Calculated properties

## orthorhombic CsCdSbTe₃ (space group Cmcm)
HSE results
calculated band-gap energy: 0.70 eV

## tetragonal Ba₃Y₂O₆ (space group I4/mmm)
DD-r2SCANH with spin-orbit coupling results
calculated band-gap energy: 4.97 eV

## La4GeTeS2Br2 (space group R3m), start: r²SCAN
GW (G0W0 from r2SCAN) results
calculated band-gap energy: 0.85 eV

## Rb2Bi2ZrSe6 (space group P-31m)
DD-r2SCANH with spin-orbit coupling results
calculated band-gap energy: 1.84 eV

## hexagonal KMo₃Se₃ (space group P6₃/m)
HSE results
calculated band-gap energy: 0.00 eV

## rhombohedral Na₂LiPt₃ (space group R-3m)
GGA-PBE results
calculated band-gap energy: 0.00 eV

## alpha-LAH
r²SCAN results
calculated band-gap energy: 5.15 eV

## SrSeS (space group Ima2)
HSE results
calculated band-gap energy: 1.88 eV

## cubic perovskite SrNbO3 (space group Pm-3m)
HSE results
calculated band-gap energy: 0.00 eV

## tetragonal Cu₂Be₃S₄ (space group P-4m2)
r²SCAN results
calculated band-gap energy: 2.36 eV

## K2Se3 (space group Cmc21)
HSEsol results
calculated band-gap energy: 1.51 eV

## orthorhombic La₂NCl₃ (space group Ibam)
GGA-PBE results
calculated band-gap energy: 3.45 eV

## tetragonal NeLaOBr (space group P4/nmm)
HSE results
calculated band-gap energy: 5.65 eV

## tetragonal K₉Pb (space group P4/nmm)
r²SCAN results
calculated band-gap energy: 0.00 eV

## cubic La₃SiO (space group Pm-3m)
r²SCAN results
calculated band-gap energy: 0.00 eV

## orthorhombic Cs₂PbS₂ (space group Ibam), spin-paired calculation
GGA-PBE results
calculated band-gap energy: 1.66 eV

## monoclinic TlBiI₄ (space group P2/c)
r2SCAN+rVV10 results
calculated band-gap energy: 2.18 eV

## defect pyrochlore potassium tantalum oxide
HSE results
calculated band-gap energy: 4.82 eV
observed: band gap = 4.6 eV (powder)

## LuRu2P2 (space group I4/mmm)
r²SCAN results
calculated band-gap energy: 0.00 eV

## RbVI3 (space group P63/mmc)
HSE results
calculated band-gap energy: 3.66 eV

## orthorhombic Rb₃AuPb₄ (space group Pmmn)
r²SCAN results
calculated band-gap energy: 0.54 eV

## monoclinic CsBaAsP₆ (space group P2₁/m)
HSE results
calculated band-gap energy: 2.15 eV

## CdFeIn2Cl4 (space group I-4)
r2SCAN+rVV10 results
calculated band-gap energy: 0.85 eV

## tetragonal LiAgIn₂Se₄ (space group I-4)
HSE results
calculated band-gap energy: 1.78 eV

## hexagonal Tb₂HfB₆ (space group P6/mmm)
GGA-PBE results
remark: 4f levels left out
calculated band-gap energy: 0.00 eV

## L21 Fe₂TiGe
r²SCAN results
calculated band-gap energy: 0.51 eV

## orthorhombic VMoCo₂B₆ (space group Amm2)
GGA-PBE results
calculated band-gap energy: 0.00 eV

## Os7ZnB2 (space group P3m1)
GGA-PBE results
calculated band-gap energy: 0.00 eV

## monoclinic Ca₂NiF₇ (space group C2/m)
r2SCAN+U results
calculated band-gap energy: 1.62 eV

## tetragonal Ra₂PtUO₆ (space group I4/m)
HSE results
calculated band-gap energy: 2.27 eV

## hexagonal ErS₂ (space group P-62m)
r²SCAN results
remark: 4f levels left out
calculated band-gap energy: 0.00 eV

## SrPdO3 (space group Cmcm)
GGA-PBE results
calculated band-gap energy: 0.50 eV